Calculated properties

monoclinic HfO2(010) sandwiched between TiN(001) electrodes, Hf atom (bonded to 5 O at 2.00 to 2.13 Å and 2 N at 2.19 to 2.62 Å; bonded to the added N; 2.7 Å into the monoclinic HfO2(010) from the electrode's outer plane) at interstitial N (2.1 Å into the monoclinic HfO2(010) from the electrode's outer plane) in a stack by LAK ΔSCF on r2SCAN geometries (remark: atoms' shifts narrowly missed their lab check; one small model of the interface; the stack has a lower, rebuilt form; includes a wider rearrangement of the stack; atoms move off their sites; a final state screened by an electron from the metal, up to 1 eV under the poorly screened one; the oxide's binding energies are probably too high) -> Hf 4f BE shift vs. HfF4(g) (solid from E_F, gas from E_vac) -8.75 eV
orthorhombic Hf0.5Zr0.5O2 between W(001) electrodes with 6.0 more O per nm², mean line of the regular Hf atoms 3 to 5.5 Å from the metal in the orthorhombic Hf0.5Zr0.5O2 in a stack by PBEsol ΔSCF on r2SCAN geometries (remark: one small model of the interface; the stack has a lower, rebuilt form; the oxide's binding energies are probably too high) -> Hf 4f BE shift vs. HfF4(g) (solid from E_F, gas from E_vac) -8.51 eV
amorphous HfO2 between Pt(111) electrodes, Hf atom (bonded to 6 O at 2.04 to 2.16 Å; 2.9 Å into the amorphous HfO2 from the electrode's outer plane) in a stack by LAK ΔSCF on r2SCAN geometries (remark: atoms' shifts narrowly missed their lab check; one small model of the interface; the stack has a lower, rebuilt form; the oxide's binding energies are probably too high) -> Hf 4f BE shift vs. HfF4(g) (solid from E_F, gas from E_vac) -9.74 eV
HfO2/SiO2 on Si(001) (model 2), mean line of the regular Hf atoms inside the amorphous HfO2 in a stack by PBEsol ΔSCF on HSE06 geometries (remark: one small model of the interface) -> difference of the Hf 4f binding energy from that of gaseous HfF4 (the solid's counted from the valence band maximum of Si, and the gas's from the vacuum level) -8.14 eV
orthorhombic Hf0.5Zr0.5O2 between TiN(111) electrodes, Hf atom (bonded to 5 O at 2.03 to 2.24 Å; 2.9 Å into the orthorhombic Hf0.5Zr0.5O2 from the electrode's outer plane that the polarization points away from) in a stack by r2SCAN ΔSCF (remark: atoms' shifts narrowly missed their lab check; one small model of the interface; the stack's own moments are left out; a final state screened by an electron from the metal, up to 1 eV under the poorly screened one; the oxide's binding energies are probably too high) -> Hf 4f BE shift vs. HfF4(g) (solid from E_F, gas from E_vac) -9.04 eV
amorphous HfO2 MIM capacitor with Ru(0001) electrodes, Hf atom (bonded to 5 O at 2.09 to 2.21 Å and 1 Ru at 2.69 Å; 2.5 Å into the amorphous HfO2 from the electrode's outer plane) in a stack by PBEsol ΔSCF on r2SCAN geometries (remark: atoms' shifts narrowly missed their lab check; one small model of the interface; the stack has a lower, rebuilt form; the oxide's binding energies are probably too high) -> Hf 4f BE shift vs. HfF4(g) (solid from E_F, gas from E_vac) -9.10 eV
monoclinic HfO2(010) between W(110) electrodes with 5.6 more O per nm², Hf atom (bonded to 5 O at 2.02 to 2.13 Å and 1 N at 2.13 Å; bonded to the added N; 2.9 Å into the monoclinic HfO2(010) from the electrode's outer plane) at N on O's site (1.7 Å into the monoclinic HfO2(010) from the electrode's outer plane) in a stack by LAK ΔSCF on r2SCAN geometries (remark: atoms' shifts narrowly missed their lab check; one small model of the interface; the oxide's binding energies are probably too high) -> Hf 4f BE shift vs. HfF4(g) (solid from E_F, gas from E_vac) -8.66 eV
monoclinic HfO2(010) between Mo(110) electrodes, Hf atom (bonded to 5 O at 2.05 to 2.30 Å and 2 Mo at 3.13 to 3.42 Å; 2.8 Å into the monoclinic HfO2(010) from the electrode's outer plane) in a stack by PBEsol ΔSCF on r2SCAN geometries (remark: atoms' shifts narrowly missed their lab check; one small model of the interface; a final state screened by an electron from the metal, up to 1 eV under the poorly screened one; the oxide's binding energies are probably too high) -> Hf 4f BE shift vs. HfF4(g) (solid from E_F, gas from E_vac) -9.00 eV
TaN(001)/m-HfO2(001)/TaN(001) stack, Hf atom (bonded to 5 O at 1.94 to 2.17 Å; 2.9 Å into the monoclinic HfO2(001) from the electrode's outer plane) in a stack by r2SCAN ΔSCF (remark: atoms' shifts narrowly missed their lab check; one small model of the interface; the stack has a lower, rebuilt form; a final state screened by an electron from the metal, up to 1 eV under the poorly screened one; the oxide's binding energies are probably too high) -> Hf 4f BE shift vs. HfF4(g) (solid from E_F, gas from E_vac) -8.76 eV
TaC(001)/m-HfO2(001)/TaC(001) stack, Hf atom (bonded to 5 O at 1.91 to 2.18 Å; 3.0 Å into the monoclinic HfO2(001) from the electrode's outer plane) in a stack by r2SCAN ΔSCF (remark: atoms' shifts narrowly missed their lab check; one small model of the interface; a final state screened by an electron from the metal, up to 1 eV under the poorly screened one; the oxide's binding energies are probably too high) -> Hf 4f BE shift vs. HfF4(g) (solid from E_F, gas from E_vac) -8.46 eV
monoclinic HfO2(001)/amorphous SiO2 stack, mean line of the regular Hf atoms inside the monoclinic HfO2 in a stack by HSE06 ΔSCF (remark: one small model of the interface) -> difference of the Hf 4f binding energy from that of gaseous HfF4 (the solid's counted from the valence band maximum of monoclinic HfO2, and the gas's from the vacuum level) -11.63 eV
amorphous HfO2 on monolayer WS2, mean line of the regular Hf atoms inside the amorphous HfO2 in a stack by PBEsol ΔSCF on HSE06+D3(BJ) geometries (remark: one small model of the interface) -> difference of the Hf 4f binding energy from that of gaseous HfF4 (the solid's counted from the valence band maximum of monolayer WS2, and the gas's from the vacuum level) -9.82 eV
amorphous HfO2 film with Ti3AlC(001) top and bottom electrodes, Hf atom (bonded to 5 O at 1.99 to 2.19 Å and 1 Al at 3.22 Å; 2.4 Å into the amorphous HfO2 from the electrode's outer plane) in a stack by LAK ΔSCF on r2SCAN geometries (remark: atoms' shifts narrowly missed their lab check; one small model of the interface; the stack's own moments are left out; a final state screened by an electron from the metal, up to 1 eV under the poorly screened one; the oxide's binding energies are probably too high) -> Hf 4f BE shift vs. HfF4(g) (solid from E_F, gas from E_vac) -8.79 eV